First-principles data

With r2SCAN meta-GGA, we obtain for GeTe2 (I-42d) a Ge rms vibrational amplitude per axis at 0 K of 4.6 pm, a Ge rms vibrational amplitude per axis at 300 K of 13.0 pm, a Te rms vibrational amplitude per axis at 0 K of 4.7 pm and a Te rms vibrational amplitude per axis at 300 K of 14.8 pm.
With r2SCAN meta-GGA, we obtain for Cu2 Ga2 Se1 Te3 (C2) a Cu rms vibrational amplitude per axis at 0 K of 5.1 pm, a Cu rms vibrational amplitude per axis at 300 K of 12.3 pm, a Ga rms vibrational amplitude per axis at 0 K of 4.5 pm, a Ga rms vibrational amplitude per axis at 300 K of 10.3 pm, a Se rms vibrational amplitude per axis at 0 K of 4.2 pm and a Se rms vibrational amplitude per axis at 300 K of 9.7 pm.
Calculations on Mg1 O4 Zn3 (Cm) with r2SCAN meta-GGA yield an O rms vibrational amplitude per axis at 0 K of 5.4 pm, an O rms vibrational amplitude per axis at 300 K of 8.1 pm, a Mg rms vibrational amplitude per axis at 0 K of 5.0 pm, a Mg rms vibrational amplitude per axis at 300 K of 8.0 pm, a Zn rms vibrational amplitude per axis at 0 K of 4.2 pm and a Zn rms vibrational amplitude per axis at 300 K of 8.4 pm.
Calculations on As4 Cd1 In2 Si1 (I-42m) with r2SCAN meta-GGA yield a Si rms vibrational amplitude per axis at 0 K of 4.9 pm, a Si rms vibrational amplitude per axis at 300 K of 9.1 pm, an As rms vibrational amplitude per axis at 0 K of 4.2 pm, an As rms vibrational amplitude per axis at 300 K of 9.8 pm, a Cd rms vibrational amplitude per axis at 0 K of 4.6 pm and a Cd rms vibrational amplitude per axis at 300 K of 12.4 pm.
Calculations on wurtzite-derived CdGeN$_{2}$ with r2SCAN meta-GGA yield a N rms vibrational amplitude per axis at 0 K of 5.1 pm, a N rms vibrational amplitude per axis at 300 K of 7.1 pm, a Ge rms vibrational amplitude per axis at 0 K of 3.3 pm, a Ge rms vibrational amplitude per axis at 300 K of 5.8 pm, a Cd rms vibrational amplitude per axis at 0 K of 3.7 pm and a Cd rms vibrational amplitude per axis at 300 K of 7.9 pm.
Calculations on tetragonal GeO$_{2}$ with r2SCAN meta-GGA yield an O rms vibrational amplitude per axis at 0 K of 4.8 pm, an O rms vibrational amplitude per axis at 300 K of 6.1 pm, a Ge rms vibrational amplitude per axis at 0 K of 3.1 pm and a Ge rms vibrational amplitude per axis at 300 K of 4.9 pm.
With r2SCAN meta-GGA, we obtain for Au1 Ba1 F1 Se1 (Cmme) an Au rms vibrational amplitude per axis at 0 K of 4.2 pm and an Au rms vibrational amplitude per axis at 300 K of 13.9 pm.
With r2SCAN meta-GGA, we obtain for monoclinic As2Se3 (P21/c) an As rms vibrational amplitude per axis at 0 K of 4.7 pm, an As rms vibrational amplitude per axis at 300 K of 12.9 pm, a Se rms vibrational amplitude per axis at 0 K of 4.9 pm and a Se rms vibrational amplitude per axis at 300 K of 13.6 pm.
With r2SCAN meta-GGA, we obtain for 1T-HfSe2 (P-3m1) a Se rms vibrational amplitude per axis at 0 K of 4.1 pm, a Se rms vibrational amplitude per axis at 300 K of 9.4 pm, a Hf rms vibrational amplitude per axis at 0 K of 3.5 pm and a Hf rms vibrational amplitude per axis at 300 K of 10.0 pm.
With r2SCAN meta-GGA, we obtain for Cd2 Se1 Te1 (I-42d) a Se rms vibrational amplitude per axis at 0 K of 4.6 pm, a Se rms vibrational amplitude per axis at 300 K of 12.8 pm, a Cd rms vibrational amplitude per axis at 0 K of 4.8 pm, a Cd rms vibrational amplitude per axis at 300 K of 15.0 pm, a Te rms vibrational amplitude per axis at 0 K of 4.2 pm and a Te rms vibrational amplitude per axis at 300 K of 13.0 pm.
Calculations on rhombohedral YOF (R-3m) with r2SCAN meta-GGA yield an O rms vibrational amplitude per axis at 0 K of 5.3 pm, an O rms vibrational amplitude per axis at 300 K of 7.4 pm, a F rms vibrational amplitude per axis at 0 K of 6.0 pm, a F rms vibrational amplitude per axis at 300 K of 9.0 pm, an Y rms vibrational amplitude per axis at 0 K of 3.4 pm and an Y rms vibrational amplitude per axis at 300 K of 6.3 pm.
With r2SCAN meta-GGA, we obtain for Sr6TiO8 (Fm-3m) an O rms vibrational amplitude per axis at 0 K of 5.8 pm, an O rms vibrational amplitude per axis at 300 K of 8.2 pm, a Ti rms vibrational amplitude per axis at 0 K of 4.0 pm, a Ti rms vibrational amplitude per axis at 300 K of 6.8 pm, a Sr rms vibrational amplitude per axis at 0 K of 4.0 pm and a Sr rms vibrational amplitude per axis at 300 K of 8.2 pm.
Calculations on Al3 Ga1 Sb4 (P-43m) with r2SCAN meta-GGA yield an Al rms vibrational amplitude per axis at 0 K of 5.4 pm, an Al rms vibrational amplitude per axis at 300 K of 10.3 pm, a Ga rms vibrational amplitude per axis at 0 K of 4.5 pm, a Ga rms vibrational amplitude per axis at 300 K of 10.4 pm, a Sb rms vibrational amplitude per axis at 0 K of 3.9 pm and a Sb rms vibrational amplitude per axis at 300 K of 9.6 pm.
With r2SCAN meta-GGA, we obtain for K2NiF4-type Ba$_{2}$ZrO$_{4}$ an O rms vibrational amplitude per axis at 0 K of 6.7 pm, an O rms vibrational amplitude per axis at 300 K of 11.1 pm, a Zr rms vibrational amplitude per axis at 0 K of 3.2 pm, a Zr rms vibrational amplitude per axis at 300 K of 6.1 pm, a Ba rms vibrational amplitude per axis at 0 K of 3.8 pm and a Ba rms vibrational amplitude per axis at 300 K of 8.8 pm.
With r2SCAN meta-GGA, we obtain for Al4 Ga1 Sb5 (Imm2) an Al rms vibrational amplitude per axis at 0 K of 5.4 pm, an Al rms vibrational amplitude per axis at 300 K of 10.6 pm, a Ga rms vibrational amplitude per axis at 0 K of 4.5 pm, a Ga rms vibrational amplitude per axis at 300 K of 10.7 pm, a Sb rms vibrational amplitude per axis at 0 K of 3.9 pm and a Sb rms vibrational amplitude per axis at 300 K of 9.9 pm.
Calculations on delafossite PrCuO$_{2}$ with r2SCAN meta-GGA yield an O rms vibrational amplitude per axis at 0 K of 5.7 pm, an O rms vibrational amplitude per axis at 300 K of 9.9 pm, a Cu rms vibrational amplitude per axis at 0 K of 5.0 pm, a Cu rms vibrational amplitude per axis at 300 K of 11.8 pm, a Pr rms vibrational amplitude per axis at 0 K of 3.7 pm and a Pr rms vibrational amplitude per axis at 300 K of 10.2 pm.
Calculations on Al3 Ga1 P4 (P-43m) with r2SCAN meta-GGA yield an Al rms vibrational amplitude per axis at 0 K of 5.1 pm, an Al rms vibrational amplitude per axis at 300 K of 8.2 pm, a P rms vibrational amplitude per axis at 0 K of 4.7 pm, a P rms vibrational amplitude per axis at 300 K of 7.8 pm, a Ga rms vibrational amplitude per axis at 0 K of 4.2 pm and a Ga rms vibrational amplitude per axis at 300 K of 8.3 pm.
With r2SCAN meta-GGA, we obtain for Ga1 P1 a P rms vibrational amplitude per axis at 0 K of 4.6 pm, a P rms vibrational amplitude per axis at 300 K of 7.9 pm, a Ga rms vibrational amplitude per axis at 0 K of 4.2 pm and a Ga rms vibrational amplitude per axis at 300 K of 8.4 pm.
Calculations on Cu1 Ga1 Se1 Te1 (Cc) with r2SCAN meta-GGA yield a Te rms vibrational amplitude per axis at 0 K of 3.8 pm and a Te rms vibrational amplitude per axis at 300 K of 9.6 pm.
Calculations on Ag2 Cd1 S3 Si1 Te1 (Cm) with r2SCAN meta-GGA yield a Cd rms vibrational amplitude per axis at 0 K of 4.9 pm, a Cd rms vibrational amplitude per axis at 300 K of 14.6 pm, a Te rms vibrational amplitude per axis at 0 K of 4.2 pm and a Te rms vibrational amplitude per axis at 300 K of 13.1 pm.
With r2SCAN meta-GGA, we obtain for Al2 As3 Ga1 (Cc) an Al rms vibrational amplitude per axis at 0 K of 5.1 pm, an Al rms vibrational amplitude per axis at 300 K of 9.0 pm, a Ga rms vibrational amplitude per axis at 0 K of 4.3 pm, a Ga rms vibrational amplitude per axis at 300 K of 9.1 pm, an As rms vibrational amplitude per axis at 0 K of 4.0 pm and an As rms vibrational amplitude per axis at 300 K of 8.4 pm.
With r2SCAN meta-GGA, we obtain for Ag1 In1 S2 (R-3m) a S rms vibrational amplitude per axis at 0 K of 5.5 pm, a S rms vibrational amplitude per axis at 300 K of 10.8 pm, an Ag rms vibrational amplitude per axis at 0 K of 5.2 pm, an Ag rms vibrational amplitude per axis at 300 K of 14.7 pm, an In rms vibrational amplitude per axis at 0 K of 4.0 pm and an In rms vibrational amplitude per axis at 300 K of 10.0 pm.
Calculations on Ba1 F5 Sb1 (Pbcm) with r2SCAN meta-GGA yield a F rms vibrational amplitude per axis at 0 K of 7.2 pm, a F rms vibrational amplitude per axis at 300 K of 15.4 pm, a Sb rms vibrational amplitude per axis at 0 K of 4.0 pm, a Sb rms vibrational amplitude per axis at 300 K of 11.5 pm, a Ba rms vibrational amplitude per axis at 0 K of 3.8 pm and a Ba rms vibrational amplitude per axis at 300 K of 10.3 pm.
Calculations on alpha-SnS (Pnma) with r2SCAN meta-GGA yield a S rms vibrational amplitude per axis at 0 K of 5.6 pm, a S rms vibrational amplitude per axis at 300 K of 11.6 pm, a Sn rms vibrational amplitude per axis at 0 K of 4.4 pm and a Sn rms vibrational amplitude per axis at 300 K of 12.2 pm.
Calculations on Ba1 N8 O1 Si6 (Imm2) with r2SCAN meta-GGA yield a N rms vibrational amplitude per axis at 0 K of 5.1 pm, a N rms vibrational amplitude per axis at 300 K of 6.9 pm, an O rms vibrational amplitude per axis at 0 K of 5.6 pm, an O rms vibrational amplitude per axis at 300 K of 7.9 pm, a Si rms vibrational amplitude per axis at 0 K of 3.8 pm and a Si rms vibrational amplitude per axis at 300 K of 5.3 pm.
With r2SCAN meta-GGA, we obtain for P2 S6 Zr1 (P4$_{2}$/m) a P rms vibrational amplitude per axis at 0 K of 4.8 pm, a P rms vibrational amplitude per axis at 300 K of 11.2 pm, a S rms vibrational amplitude per axis at 0 K of 5.8 pm, a S rms vibrational amplitude per axis at 300 K of 13.3 pm, a Zr rms vibrational amplitude per axis at 0 K of 4.2 pm and a Zr rms vibrational amplitude per axis at 300 K of 11.2 pm.
With r2SCAN meta-GGA, we obtain for rock-salt PbSe (Fm-3m) a Se rms vibrational amplitude per axis at 0 K of 4.6 pm, a Se rms vibrational amplitude per axis at 300 K of 10.5 pm, a Pb rms vibrational amplitude per axis at 0 K of 4.0 pm and a Pb rms vibrational amplitude per axis at 300 K of 12.2 pm.
Calculations on As1 Rh1 S1 (Pca2$_{1}$) with r2SCAN meta-GGA yield a S rms vibrational amplitude per axis at 0 K of 4.2 pm, a S rms vibrational amplitude per axis at 300 K of 6.0 pm, an As rms vibrational amplitude per axis at 0 K of 3.4 pm, an As rms vibrational amplitude per axis at 300 K of 5.7 pm, a Rh rms vibrational amplitude per axis at 0 K of 3.0 pm and a Rh rms vibrational amplitude per axis at 300 K of 5.3 pm.
With r2SCAN meta-GGA, we obtain for zinc-blende GaN (F-43m) a N rms vibrational amplitude per axis at 0 K of 4.8 pm, a N rms vibrational amplitude per axis at 300 K of 6.4 pm, a Ga rms vibrational amplitude per axis at 0 K of 3.5 pm and a Ga rms vibrational amplitude per axis at 300 K of 6.0 pm.
With r2SCAN meta-GGA, we obtain for Cd1 Ga1 N1 O1 (Pca2$_{1}$) a Cd rms vibrational amplitude per axis at 0 K of 3.9 pm and a Cd rms vibrational amplitude per axis at 300 K of 9.1 pm.
Calculations on chalcopyrite CuGaS$_{2}$ (I-42d) with r2SCAN meta-GGA yield a S rms vibrational amplitude per axis at 0 K of 4.8 pm, a S rms vibrational amplitude per axis at 300 K of 8.6 pm, a Cu rms vibrational amplitude per axis at 0 K of 5.2 pm, a Cu rms vibrational amplitude per axis at 300 K of 11.6 pm, a Ga rms vibrational amplitude per axis at 0 K of 4.2 pm and a Ga rms vibrational amplitude per axis at 300 K of 8.8 pm.
Calculations on Ba5Nb4O15 (P-3m1) with r2SCAN meta-GGA yield an O rms vibrational amplitude per axis at 0 K of 6.0 pm, an O rms vibrational amplitude per axis at 300 K of 9.1 pm, a Nb rms vibrational amplitude per axis at 0 K of 3.2 pm, a Nb rms vibrational amplitude per axis at 300 K of 6.1 pm, a Ba rms vibrational amplitude per axis at 0 K of 3.6 pm and a Ba rms vibrational amplitude per axis at 300 K of 8.2 pm.